Computed values

DD-PBE0 gives a molecule of O2 occupying an interstice in an amorphous oxide of Ga and Zn in the atomic ratio 5:1 (cavity-adjacent position occupied in the 0 charge state by spin-triplet O2, both O atoms uncoordinated by metal, εF at the CBM, chemical potential taken from O2 gas) (remark: a learned potential made the glass; not checked against measurements, and a related check on crystals missed; without dispersion; one site in one model) an E^f (q = 0) of 0.90 eV, an E^f (q = -1) of -0.91 eV and an E^f (q = -2) of -2.30 eV.

optB88-vdW//rev-vdW-DF2 predicts that ScCp adsorbed on Al/Sc-terminated Al3Sc(111) precovered with 13.8 Al per nm² (supercell area of 1.16 nm²) (remark: the same calculation in rev-vdW-DF2 missed its lab check on clean surfaces) has a ΔEf (vs. Sc(s), CH4(g), H2(g)) of 3.76 eV and an adsorption energy penalty vs. the clean surface (positive = weaker binding) of 0.24 eV.

optB88-vdW//rev-vdW-DF2 gives cyclo-C(CH3)CH2CH2CHCH adsorbed on Ir(111) (remark: the same calculation in rev-vdW-DF2 missed its lab check) a formation energy referenced to gas-phase CH4 and H2 of 4.07 eV.

r2SCAN+rVV10//rev-vdW-DF2 gives the Al[N(CH3)2]2 adsorbate on the Al-terminated Al3Ta(110) slab (remark: the same calculation in rev-vdW-DF2 missed its lab check) a formation energy relative to Al(s), CH4(g), NH3(g) and H2(g) of 1.72 eV.

r2SCAN+rVV10//rev-vdW-DF2 gives BC* on Al/Co-terminated CoAl(110) (remark: the same calculation in rev-vdW-DF2 missed its lab check; the slab's lower magnetic state isn't used) a reaction energy to form it from the gases BH3, CH4 and H2 of 1.30 eV.

r2SCAN predicts that a substitutional chlorine impurity (Cl_O) in an amorphous oxide of In and Zn in the atomic ratio 5:1 (on a threefold O site with In neighbors at 2.09, 2.10 and 2.16 Å in the pristine host, Fermi energy at the conduction band edge, with respect to ½Cl2 and ½O2) (remark: a learned potential made the glass; not checked against measurements; one site in one model; may include the glass's own relaxation; includes a lasting rearrangement of the glass) has an E^f (q = +1) of 0.91 eV.

r2SCAN+rVV10//rev-vdW-DF2 gives CH2CC adsorbed on Si-terminated IrSi(011) (axes b < a < c) (remark: the same calculation in rev-vdW-DF2 missed its lab check) a formation energy referenced to gas-phase CH4 and H2 of 4.77 eV.

r2SCAN+rVV10//rev-vdW-DF2 gives Ru(10-11) with adsorbed CHCHC (remark: the same calculation in rev-vdW-DF2 missed its lab check) a formation energy referenced to gas-phase CH4 and H2 of 2.33 eV.